| Formula | Symmetry | Theory | Remark | net magnetic moment μ [μB per atom] |
|---|---|---|---|---|
| Ti2VMo3Os | Pnma, orthorhombic | DFT (r2SCAN) | - | 0.00 |
| Li6MgTe4 | Cmcm, orthorhombic | DFT (r2SCAN) | - | 0.00 |
| HgBe7Te8 | C2, monoclinic | DFT (r2SCAN) | - | 0.00 |
| NaBa2La4Zn14Al6 | I4/mmm, tetragonal | r2SCAN+rVV10 | - | 0.00 |
| Lu5Ge3 | I4/mcm, tetragonal | DFT (r2SCAN) | - | 0.07 |
| ordered Mg0.25Cd0.75Te | P-43m, cubic | r2SCAN+rVV10 | - | 0.00 |
| Ni4ZnGa3 | Cmmm, orthorhombic | DFT (r2SCAN) | - | 0.00 |
| Cu3As | P63/mmc, hexagonal | r2SCAN+rVV10 | - | 0.00 |
| Ac2BeO4 | P21/c, monoclinic | hybrid DFT (HSE06) | - | 0.00 |
| FeMoO4 | P2/c, monoclinic | r2SCAN+U | - | 0.00 |
| Pd2Sn3 | P63/mmc, hexagonal | DFT (r2SCAN) | - | 0.00 |
| NaAg3Bi3AuCr16O56 | I4, tetragonal | DFT (r2SCAN) | - | 0.00 |
| Tl4ZrS4 | P-421c, tetragonal | DFT (r2SCAN) | - | 0.00 |
| Mg2Pd5Hg5Te2 | Cmcm, orthorhombic | DFT (r2SCAN) | - | 0.00 |
| KLiWO4 | Cc, monoclinic | DFT (r2SCAN) | - | 0.00 |
| CsBa6Zr7O21 | R-3, rhombohedral | DFT (r2SCAN) | - | 0.03 |
| NiPd3Si4 | Pmc21, orthorhombic | DFT (r2SCAN) | - | 0.00 |
| TiWMn2Fe2Si2 | I-42d | DFT (r2SCAN) | - | 0.00 |
| YHf2Au7 | Pmmn | DFT (r2SCAN) | - | 0.00 |
| KNaTl2Te4 | P4/mcc | r2SCAN+rVV10 | - | 0.00 |
| FeCoPt2 | P4/mmm, tetragonal | DFT (r2SCAN) | - | 1.50 |
| W16Mo15Os | Immm, orthorhombic | DFT (r2SCAN) | - | 0.00 |
| CuS2O7 | C2/c, monoclinic | r2SCAN+U+rVV10 | the magnetic order is undecided | 0.10 |
| Mg11GeTe8Se4 | P1, triclinic | HSEsol | - | 0.00 |
| La7Ni17 | I-42m, tetragonal | DFT (r2SCAN) | - | 0.00 |
| Mg3Pt7Au4 | Cmmm, orthorhombic | DFT (r2SCAN) | - | 0.00 |
| Ta2PtS6 | Cc, monoclinic | r2SCAN+rVV10 | - | 0.00 |
| Mn4ScN5 | C2/m, monoclinic | DFT (r2SCAN) | - | 0.00 |
| UTaC2 | R-3m, rhombohedral | DFT (r2SCAN) | - | 0.00 |
| RbCuGaSb2O8 | P42/m, tetragonal | DFT (r2SCAN) | - | 0.00 |
| ordered Sr0.5Ca0.5HoSbSe | I4/mmm, tetragonal | DFT (r2SCAN) | 4f moments left out | 0.00 |
| CaZnGe | P63/mmc, hexagonal | DFT-PBEsol | - | 0.00 |